ErPrH2Cl4 (P-6m2), Zr on the Er site; r²SCAN+rVV10 with HSE06 band edges; no-phonon line energy for hole trapping by the defect in charge state 0 3.50 eV; E_rel (h⁺ capture at q = 0) 0.74 eV; mean phonon energy Eph for capture of a hole by the 0 charge state 82 meV; lower-bound Huang-Rhys factor for capture of a hole by the defect with charge 0 9.0; classical barrier for nonradiative hole capture in charge state 0 2.59 eV; Eem (radiative h⁺ capture, initial charge 0) 2.76 eV
strontium yttrium fluoride (SrYF5) (C2/c), Y vacancy; r²SCAN with HSE06 band edges; 0–0 transition energy for electron capture starting from charge state -2 6.76 eV; E_rel (e⁻ capture at q = -2) 2.91 eV; average phonon energy for electron capture in charge state -2 52 meV; lower limit of the Huang-Rhys parameter for electron capture at q = -2 55.9; classical barrier for electron capture by multiphonon emission at a center of charge -2 1.28 eV; PL peak position for radiative electron capture by the -2 charge state 3.85 eV
orthorhombic calcium zirconate (Pnma), Nb on the Zr site; DD-RSH-CAM; no-phonon line energy for hole trapping by the defect in charge state 0 5.00 eV; E_rel (h⁺ capture at q = 0) 1.17 eV; mean phonon energy Eph for capture of a hole by the 0 charge state 85 meV; lower-bound Huang-Rhys factor for capture of a hole by the defect with charge 0 13.6; classical barrier for nonradiative hole capture in charge state 0 3.16 eV; Eem (radiative h⁺ capture, initial charge 0) 3.84 eV
alpha-Ga2O3 (R-3c), C on O's site; r²SCAN with HSE06 band edges; no-phonon line energy for hole trapping by the defect in charge state +2 2.45 eV; E_rel (h⁺ capture at q = +2) 1.11 eV; mean phonon energy Eph for capture of a hole by the +2 charge state 82 meV; lower-bound Huang-Rhys factor for capture of a hole by the defect with charge +2 13.6; classical barrier for nonradiative hole capture in charge state +2 0.40 eV; Eem (radiative h⁺ capture, initial charge +2) 1.34 eV